DFT results

r2SCAN gives monoclinic Pd-Au-Bi compound Pd8AuBi2 [#12] a volume per atom of 17.1 Å³ per atom.
r2SCAN gives tetragonal lanthanum yttrium ruthenium phosphide La3YRu8P8 [#123] a volume per atom of 17.2 Å³ per atom.